First-principles data

Within PBEsol, GaNi2RhSc4 [R-3m, rhombohedral] is found to have a formation energy of -0.65 eV per atom.
ordered Ga0.5Al0.5P0.5Sb0.5 [P-4m2, tetragonal] was studied in PBEsol, where its formation energy equals -0.23 eV per atom.
Within r2SCAN+D3(BJ), PtNbHfS6 [P3m1, trigonal] is found to have a formation energy of -1.19 eV per atom.
Within SCAN, SrBi2PbO6 [R3] is found to have a formation energy of -1.56 eV per atom.
Fe3Cr [R-3m, rhombohedral] was studied in PBEsol, where its formation energy equals 0.06 eV per atom.
NiV [R-3m, rhombohedral] was studied in SevenNet-0 (machine-learned potential), where its formation energy equals -0.08 eV per atom.
K6H2ClF3 [Cm, monoclinic] was studied in SevenNet-0 (machine-learned potential), where its formation energy equals -1.73 eV per atom.
SrCaMgH6 [P3m1] was studied in PBEsol, where its formation energy equals -0.47 eV per atom.
ordered Hf0.25Ti0.25Zr0.5Se2 [C2, monoclinic] was studied in rev-vdW-DF2, where its formation energy equals -1.30 eV per atom.
MgZn2S2Se [I4mm] was studied in PBEsol, where its formation energy equals -0.80 eV per atom.
Within r2SCAN, CdSr2BaTe4 [P2/m, monoclinic] is found to have a formation energy of -1.56 eV per atom.
Co6Rh [C2/m, monoclinic] was studied in r2SCAN, where its formation energy equals 0.00 eV per atom.